cubic Pt(100)/cubic CaSe(100) stack | r2SCAN+rVV10 | minimum interfacial distance: 2.47 Å | interface dipole: 2.18 eV
hexagonal NbN(10-10)/cubic BeS(110) stack | r2SCAN+rVV10 | minimum interfacial distance: 1.69 Å | interface dipole: 0.524 eV
Pnnm PtGe2(101) on Fd-3m C(100), fit 3 | r2SCAN+rVV10 | minimum interfacial distance: 1.95 Å
hexagonal V<sub>2</sub>AlC(0001)/cubic BAs(110) stack | r2SCAN+rVV10 | minimum interfacial distance: 2.10 Å | interface dipole: 0.197 eV
cubic Au(110)/rhombohedral BaGeF<sub>6</sub>(11-20) stack | r2SCAN+rVV10 | minimum interfacial distance: 2.77 Å | interface dipole: 0.203 eV
Fm-3m AcH2(110) on Pm-3m KZnF3(110) | r2SCAN+rVV10 | minimum interfacial distance: 2.44 Å | interface dipole: -1.56 eV
tetragonal PrOBr(001)/cubic Si(100) stack | r2SCAN+rVV10 | minimum interfacial distance: 2.54 Å | interface dipole: -0.442 eV
Im-3m Fe(110) on Fd-3m MgAl2O4(110) | r2SCAN+rVV10 | minimum interfacial distance: 1.99 Å | interface dipole: 1.28 eV
cubic CoAl(110)/cubic CaS(100) stack, fit 2 | r2SCAN+rVV10 | minimum interfacial distance: 2.38 Å | interface dipole: 2.67 eV
monoclinic MoTe<sub>2</sub>(001)/cubic ZnTe(110) stack | r2SCAN+rVV10 | minimum interfacial distance: 3.84 Å | interface dipole: 0.0427 eV
hexagonal MoP(10-10)/4H SiC(10-10) stack | r2SCAN+rVV10 | minimum interfacial distance: 1.87 Å | interface dipole: 0.632 eV
cubic Ni<sub>3</sub>Si(111)/hexagonal BN(0001) stack | r2SCAN+rVV10 | minimum interfacial distance: 2.22 Å | interface dipole: 1.91 eV
Fm-3m Co2FeAl(111) on F-43m BAs(111)B | r2SCAN+rVV10 | minimum interfacial distance: 1.89 Å | interface dipole: -1.12 eV
cubic NdPt<sub>2</sub>(111)/hexagonal AlN(11-20) stack | r2SCAN+rVV10 | minimum interfacial distance: 2.17 Å | interface dipole: 0.225 eV
Fm-3m Pt(111) on Pbcm PbO(100) | r2SCAN+rVV10 | minimum interfacial distance: 2.74 Å | interface dipole: 2.15 eV
hexagonal Pm(0001)/cubic CaO(100) stack | r2SCAN+rVV10 | minimum interfacial distance: 2.51 Å | interface dipole: 2.50 eV
hexagonal Ti<sub>3</sub>Se<sub>4</sub>(10-10)/cubic BeSe(110) stack | r2SCAN+rVV10 | minimum interfacial distance: 2.21 Å | interface dipole: -0.391 eV
hexagonal Co(0001)/orthorhombic CaCl<sub>2</sub>(010) stack | r2SCAN+rVV10 | minimum interfacial distance: 2.46 Å | interface dipole: 0.249 eV
tetragonal RuO<sub>2</sub>(100)/cubic Bi<sub>2</sub>Sn<sub>2</sub>O<sub>7</sub>(110) stack | r2SCAN+rVV10 | minimum interfacial distance: 1.98 Å | interface dipole: 0.727 eV
monoclinic Nb<sub>6</sub>C<sub>5</sub>(021)/tetragonal MgF<sub>2</sub>(101) stack | r2SCAN+rVV10 | minimum interfacial distance: 2.12 Å | interface dipole: 0.166 eV
hexagonal Pt<sub>2</sub>B(0001)/triclinic Bi<sub>4</sub>O<sub>7</sub>(110) stack | r2SCAN+rVV10 | minimum interfacial distance: 2.00 Å | interface dipole: 1.11 eV
hexagonal Ti(10-11)/cubic CuI(110) stack | r2SCAN+rVV10 | minimum interfacial distance: 2.46 Å | interface dipole: -0.190 eV
cubic Au(100)/rhombohedral CsGeI<sub>3</sub>(11-20) stack | r2SCAN+rVV10 | minimum interfacial distance: 2.53 Å | interface dipole: -0.319 eV
TaN(11-20) (P-6m2)/hexagonal GaN(11-20) stack | r2SCAN+rVV10 | minimum interfacial distance: 2.10 Å | interface dipole: 0.249 eV
cubic Na(100)/hexagonal BeO(10-10) stack | r2SCAN+rVV10 | minimum interfacial distance: 2.34 Å | interface dipole: 0.212 eV
P6/mmm ThIr5(0001) on F-43m AlSb(100), fit 3 | r2SCAN+rVV10 | minimum interfacial distance: 2.40 Å | interface dipole: 0.126 eV
Fm-3m MgO(100) on Pn-3m Cu2O(110) | r2SCAN+rVV10 | minimum interfacial distance: 2.10 Å
P63/mmc NiSb(10-11) on F-43m ZnSe(100) | r2SCAN+rVV10 | minimum interfacial distance: 2.34 Å | interface dipole: -0.309 eV
tetragonal CuAl<sub>2</sub>(101)/cubic MgO(100) stack | r2SCAN+rVV10 | minimum interfacial distance: 1.91 Å | interface dipole: 2.39 eV
hexagonal AuSn(10-11)/tetragonal SnO<sub>2</sub>(110) stack | r2SCAN+rVV10 | minimum interfacial distance: 2.12 Å | interface dipole: -1.60 eV
Fm-3m TaC(100) on P63mc BeO(10-10), fit 2 | r2SCAN+rVV10 | minimum interfacial distance: 2.14 Å | interface dipole: 0.0375 eV
tetragonal In(101)/tetragonal AgInS<sub>2</sub>(101) stack | r2SCAN+rVV10 | minimum interfacial distance: 2.64 Å | interface dipole: -1.16 eV